Computed values

PBEsol gives the (110) surface of Pt3Au (Pmmm) (11.4 Å film) an electron work function of 5.74 eV. vdW-DF-cx gives a neutral Pd vacancy in SnPdRh2 (I4/mmm) (32-atom cell) a density of states within about 0.4 eV of the Fermi energy of 1.088 states/eV per atom. SevenNet-0 (machine-learned potential) predicts that RuMoNb6 (I4/mmm) has an average volume per atom of 17.4 Å3/atom. HSE06 gives the (11-20) surface of Ca2LuSbO6 (R-3) (8.6 Å film) an electron affinity (EA) of 2.85 eV. PBEsol predicts that a neutral Al vacancy in AlPtO4 (I4_1md) (24-atom cell, from the pure elements) has a formation energy of 11.59 eV. WC gives a neutral Ru vacancy in MgSc2Ru4Al (P4/mmm) (32-atom cell) a density of states within about 0.4 eV of the Fermi energy of 0.997 states/eV per atom. r2SCAN predicts that Ba8CaSe3Te6 (P31m) has a formation enthalpy of -2.16 eV atom⁻¹. HSE06 gives MgS2 (001) (Pa-3) (12.1 Å film) a VBM depth below vacuum of 6.20 eV. PBEsol gives the (010) surface of K2N2F (C2/m) (3.8 Å film) an electron work function of 1.37 eV. MACE-MPA-0+D3(BJ) (machine-learned potential) gives a neutral O vacancy (next to 1 Ge and 2 Si) in ordered Ge0.5Si0.5O2 (P2_1/c) (36-atom cell, from the pure elements) a formation energy of 5.68 eV. HSE06 gives ordered Hf0.75Ti0.25P (11-20) (P3m1) (7.2 Å film) a calculated band gap of 0.00 eV. PBEsol predicts that a neutral Sr vacancy (next to 12 Pd, 3 Sr and 1 Y) in Pd8YSr3 (Cm) (36-atom cell) has a density of states within about 0.4 eV of the Fermi energy of 0.517 states/eV per atom. r2SCAN gives Al3AgLa3Ge2 (10-10) (P-62m) (12.6 Å film) a surface energy of 0.92 J/m^2. PET-MAD-S 1.6 (machine-learned potential) predicts that Cs2SnCl2At2 (I4/mmm) has an average volume per atom of 44.0 Å3/atom. PBEsol predicts that Pb7Se6Te (C2/m) has a formation enthalpy of -0.51 eV atom⁻¹. LDA gives the (11-20) surface of Si5C3 (P3m1) (7.9 Å film) an electron work function of 5.00 eV. PBEsol predicts that the (0001) surface of VCo3 (R-3m) (8.0 Å film) (remark: doubtful) has a net spin moment of 0.56 μB/atom. r2SCAN predicts that Ag3Au4 (001) (Immm) (10.0 Å film) has a mean nearest-neighbour distance of 2.844 Å, a geometric slab thickness excluding atomic radii of 8.530 Å and a shortest nearest-neighbor distance of 2.837 Å. r2SCAN+SOC predicts that Tl2MgSiTe4 (I-42m) has a directionally averaged hole effective mass (harmonic mean) of 0.529 mₑ. PBEsol gives S-site Se (site 2 of 6) in HgCd2S3 (Cm) (1 in 18) a substitutional energy of 0.15 eV. HSE06 gives CuClI (P-1) a density of states within about 0.2 eV of the Fermi energy of 0.401 states/eV per atom. r2SCAN gives the (110) surface of Pb2SSe (I41/amd) (6.4 Å film) a mean nearest-neighbour distance of 2.932 Å, a geometric slab thickness excluding atomic radii of 4.222 Å and a shortest nearest-neighbor distance of 2.901 Å. TPSS predicts that a neutral Ti-on-W antisite in AlWNbTi (F-43m) (32-atom cell) has a density of states within about 0.4 eV of the Fermi energy of 0.716 states/eV per atom. r2SCAN+SOC gives a neutral Ru-on-W antisite in Ru2W2NbTa3 (Pmm2) (32-atom cell, from the pure elements) (remark: doubtful: it includes the strain energy of another functional's geometry) a formation energy of -0.40 eV. BEEF-vdW predicts that SnZnY2 (P-1) has a density of states within about 0.4 eV of the Fermi energy of 0.950 states/eV per atom. PET-OMat-S (machine-learned potential) predicts that Zn7AlS5Te3 (P1) (close pair) has an E_int of the pair (< 0 for attraction) of 0.487 eV. sX-LDA predicts that InCdCsP2 (100) (C2/m) (6.8 Å film) has an electron affinity (EA) of 2.68 eV. BEEF-vdW predicts that a neutral Pt vacancy in TiPtNiZn (I-4m2) (32-atom cell) (remark: doubtful: the average over energy may be far from the value at the Fermi level itself, and can even change the other way) has a density of states within about 0.4 eV of the Fermi energy of 0.610 states/eV per atom. optPBE-vdW predicts that RhMg2Ca (010) (Pnma) (11.7 Å film) (remark: doubtful) has a density of states within about 0.2 eV of the Fermi energy of 0.461 states/eV per atom. LDA predicts that CoRhSrSi2 (100) (I-4m2) (6.0 Å film) (remark: doubtful) has a density of states within about 0.2 eV of the Fermi energy of 0.626 states/eV per atom. LDA predicts that the (001) surface of Bi2O2S (Pnnm) (5.7 Å film) has a VBM depth below vacuum of 5.19 eV. TASK gives a neutral Br vacancy (site 1 of 2) in AgNa2SbBr6 (R3) (40-atom cell) a total magnetic moment per cell of 0.997 Bohr magnetons and a highest spin moment of any atom of 0.389 Bohr magnetons.